Computed values

According to r2SCAN, HfMnFeAl (#216) has a DOS at EF of 0.29 per eV per atom.

According to r2SCAN, Hf7TiO16 (#1) has a mean Bader charge on hafnium atoms of 2.74 e, a mean Bader charge on titanium atoms of 2.36 e and a mean Bader charge on oxygen atoms of -1.34 e.

At the r2SCAN level, Tb3DyN4 (Pm-3m) shows an energy offset between the first and second valence bands of 0.00 eV.

According to r2SCAN, Y2RhCuGa4 (Amm2) has a spectral extent of optical hyperbolicity of 0.00 eV and an interband ε2 averaged over 800–2500 nm of 30.

According to r2SCAN+rVV10, Ir(SH)S (#11) has a ΔHf of -0.35 eV per atom.

At the r2SCAN level, YInGaSn (#47) shows a bulk modulus B of 66 GPa.

According to r2SCAN, Sr2Cu4Ga3Ge (#115) has a NN Cu–Ga separation of 2.46 angstrom, a NN Cu–Ge separation of 2.52 angstrom and a NN Sr–Cu separation of 3.28 angstrom.

According to r2SCAN+rVV10, C12H12Na2O14Rb2 (#2) has a mean Rb Bader volume of 25.5 Å3, a mean Na Bader volume of 8.4 Å3, a mean H Bader volume of 5.0 Å3, a mean C Bader volume of 6.0 Å3 and a mean O Bader volume of 17.0 Å3.